Within r2SCAN+U, pyrochlore Y2V2O7 is found to have a maximum local magnetic moment of 0.85 μB, a μ_0M of 0.19 T and an energy of the lowest non-ferromagnetic order relative to the ferromagnetic state of 6 meV per magnetic atom.
orthorhombic ZnNiSb2S5 [No. 57] was studied in r2SCAN+rVV10, where its maximum local magnetic moment equals 1.18 μB, its μ_0M equals 0.00 T and its energy of the lowest non-ferromagnetic order relative to the ferromagnetic state equals -84 meV per magnetic atom.
Within r2SCAN, tetragonal MoFePt2 [No. 139] is found to have a maximum local magnetic moment of 3.08 μB, a μ_0M of 0.40 T, an absolute spin polarisation at the Fermi level of 30 % and an energy of the lowest non-ferromagnetic order relative to the ferromagnetic state of 104 meV per magnetic atom.
Within r2SCAN, tetragonal MnFe3AlB4 [No. 105] is found to have a maximum local magnetic moment of 2.10 μB, a μ_0M of 1.07 T, an absolute spin polarisation at the Fermi level of 5 % and an energy of the lowest non-ferromagnetic order relative to the ferromagnetic state of 20.2 meV per magnetic atom.
Within r2SCAN, rhombohedral Cu2Cd2O5 [No. 166] (remark: the magnetic order is undecided) is found to have a maximum local magnetic moment of 0.15 μB, a μ_0M of 0.06 T, an absolute spin polarisation at the Fermi level of 8 % and an energy of the lowest non-ferromagnetic order relative to the ferromagnetic state of 1 meV per magnetic atom.
trigonal SrMn3S4 [No. 152] was studied in r2SCAN (remark: the magnetic order is undecided), where its maximum local magnetic moment equals 4.15 μB, its μ_0M equals 0.11 T and its energy of the lowest non-ferromagnetic order relative to the ferromagnetic state equals -166.2 meV per magnetic atom.
Within r2SCAN, orthorhombic TiV2N3 [No. 71] is found to have a maximum local magnetic moment of 1.30 μB, a μ_0M of 0.00 T, an absolute spin polarisation at the Fermi level of 0.00 % and an energy of the lowest non-ferromagnetic order relative to the ferromagnetic state of -185 meV per magnetic atom.
monoclinic MnAlO2(BO3) [No. 14] was studied in r2SCAN+U, where its maximum local magnetic moment equals 2.57 μB, its μ_0M equals 0.52 T and its energy of the lowest non-ferromagnetic order relative to the ferromagnetic state equals 2 meV per magnetic atom.
orthorhombic Ca3Lu2CrFe4C10 [No. 38] was studied in PBEsol, where its maximum local magnetic moment equals 0.96 μB, its μ_0M equals 0.00 T, its absolute spin polarisation at the Fermi level equals 0.00 % and its energy of the lowest non-ferromagnetic order relative to the ferromagnetic state equals -13 meV per magnetic atom.
Ta2SbO7 [R-3] was studied in r2SCAN+rVV10 (remark: the magnetic order is undecided), where its maximum local magnetic moment equals 0.13 μB, its μ_0M equals 0.08 T, its absolute spin polarisation at the Fermi level equals 3 % and its energy of the lowest non-ferromagnetic order relative to the ferromagnetic state equals 2 meV per magnetic atom.
Within r2SCAN+U, MgV2(BO3)2 [Pnnm] is found to have a maximum local magnetic moment of 2.24 μB, a μ_0M of 0.00 T and an energy of the lowest non-ferromagnetic order relative to the ferromagnetic state of -63 meV per magnetic atom.
monoclinic Fe3SnSi [No. 6] was studied in r2SCAN, where its maximum local magnetic moment equals 2.73 μB and its absolute spin polarisation at the Fermi level equals 19 %.
Within r2SCAN+U, monoclinic SrV2O5 [No. 15] (remark: the magnetic order is undecided) is found to have a maximum local magnetic moment of 1.42 μB, a μ_0M of 0.21 T and an energy of the lowest non-ferromagnetic order relative to the ferromagnetic state of 0.0 meV per magnetic atom.
Within r2SCAN, Y3GeO7 [C2221] (remark: the magnetic order is undecided) is found to have a maximum local magnetic moment of 0.42 μB, a μ_0M of 0.08 T and an energy of the lowest non-ferromagnetic order relative to the ferromagnetic state of 0.0 meV per magnetic atom.
Within r2SCAN, monoclinic Ba6Si [No. 11] (remark: the magnetic order is undecided) is found to have a maximum local magnetic moment of 0.16 μB, a μ_0M of 0.01 T and an absolute spin polarisation at the Fermi level of 7 %.
Within r2SCAN, tetragonal ZrMn2Ga2 [No. 139] is found to have a maximum local magnetic moment of 3.71 μB, a μ_0M of 0.00 T, an absolute spin polarisation at the Fermi level of 0.00 % and an energy of the lowest non-ferromagnetic order relative to the ferromagnetic state of -40 meV per magnetic atom.
Within r2SCAN, triclinic Ca3RuO5 [No. 2] (remark: the magnetic order is undecided) is found to have a maximum local magnetic moment of 1.20 μB, a μ_0M of 0.20 T, an absolute spin polarisation at the Fermi level of 100 % and an energy of the lowest non-ferromagnetic order relative to the ferromagnetic state of 1 meV per magnetic atom.
Within r2SCAN, monoclinic ZrMo2O5 [No. 12] (remark: the magnetic order is undecided) is found to have a maximum local magnetic moment of 0.42 μB, a μ_0M of 0.07 T, an absolute spin polarisation at the Fermi level of 61 % and an energy of the lowest non-ferromagnetic order relative to the ferromagnetic state of -1 meV per magnetic atom.
Within r2SCAN, tetragonal BaFe2GeSe6 [No. 127] is found to have a maximum local magnetic moment of 3.36 μB, a μ_0M of 0.00 T and an energy of the lowest non-ferromagnetic order relative to the ferromagnetic state of -374 meV per magnetic atom.
tetragonal Ti2TaFe4Ru2Ge3 [No. 139] was studied in r2SCAN, where its maximum local magnetic moment equals 1.13 μB, its μ_0M equals 0.00 T, its absolute spin polarisation at the Fermi level equals 0.00 % and its energy of the lowest non-ferromagnetic order relative to the ferromagnetic state equals -60 meV per magnetic atom.
monoclinic Ho5Cr2O12 [No. 5] was studied in r2SCAN+U (remark: 4f moments left out; the magnetic order is undecided), where its maximum local magnetic moment equals 1.66 μB, its μ_0M equals 0.15 T and its energy of the lowest non-ferromagnetic order relative to the ferromagnetic state equals 0.0 meV per magnetic atom.
Within r2SCAN+U, Cr5Nb2W2O18 [P42nm] is found to have a maximum local magnetic moment of 2.43 μB, a μ_0M of 0.00 T and an energy of the lowest non-ferromagnetic order relative to the ferromagnetic state of -5 meV per magnetic atom.
cubic V2SiS4 [No. 227] was studied in r2SCAN, where its maximum local magnetic moment equals 2.22 μB, its μ_0M equals 0.00 T and its energy of the lowest non-ferromagnetic order relative to the ferromagnetic state equals -187 meV per magnetic atom.
Within r2SCAN, tetragonal Mn4Fe5 [No. 139] is found to have a maximum local magnetic moment of 3.74 μB, a μ_0M of 0.00 T, an absolute spin polarisation at the Fermi level of 0.00 % and an energy of the lowest non-ferromagnetic order relative to the ferromagnetic state of -112 meV per magnetic atom.